Computed values

With DFT (r2SCAN), we obtain for Ba3LiO9Ru2 (Cmcm) an average volume of lithium atoms by Bader partitioning of 3.0 Å³, an average volume of barium atoms by Bader partitioning of 22.1 Å³, an average volume of ruthenium atoms by Bader partitioning of 9.4 Å³ and an average volume of oxygen atoms by Bader partitioning of 13.0 Å³.
With DFT (r2SCAN), we obtain for glaserite-type ErK3O8V2 (P-3m1) an average volume of potassium atoms by Bader partitioning of 19.4 Å³, an average volume of erbium atoms by Bader partitioning of 12.6 Å³, an average volume of vanadium atoms by Bader partitioning of 7.5 Å³ and an average volume of oxygen atoms by Bader partitioning of 17.4 Å³.